Calculated properties

[PBE] NiNbPAs in Pnma, No. 62: heat of formation = -0.57 eV per atom
[PET-OMat-S (machine-learned potential)] ordered Hf0.5Ti1.5CN in Pmm2, No. 25: heat of formation = -1.38 eV per atom
[PW91] SrFe2ZrO6 in R32, No. 155 (remark: doubtful: it includes the strain energy of another functional's geometry): heat of formation = -2.10 eV per atom
[revTPSS] Pt4AgAuIn2 in P4/mmm, No. 123 (remark: doubtful: it includes the strain energy of another functional's geometry): heat of formation = -0.33 eV per atom